Simulation summary

* α-cristobalite SiO2(101) with 4.9 single silanols per nm², reaction Zn-O-H* + Ti(OMe)4 → Zn-O-Ti(OMe)3* + MeOH (next cycle's ligand exchange; following O-H* + ZnMe2 → O-ZnMe* + CH4 and then O-ZnMe* + H2O → O-Zn(OH)* + CH4; the grafted Zn is bonded to one O and one OH of the surface), 1.63 nm² cell: rev-vdW-DF2//r2SCAN+rVV10 (remark: not checked against measurements) adsorption energy before reaction (negative if bound) -1.53 eV, reaction energy (from the separated reactants to the separated products) -0.46 eV, reaction energy (from the separated reactants to the adsorbed products, before desorption) -1.23 eV, desorption energy of the gaseous product 0.77 eV
* Ge(111) with a full layer of H, one on each top Ge atom, etch step (*Ge)2GeI2 + HI(g) → (*Ge)GeI3 + *GeH (HI breaking the Ge-Ge back bond; once the site has reacted with 1 HI), surface unit cell of 1.25 nm²: HSE06-D3(BJ)//r2SCAN+rVV10 (remark: not checked against measurements) adsorption energy before reaction (negative if bound) -0.39 eV, reaction energy (from the separated reactants to the product) -0.24 eV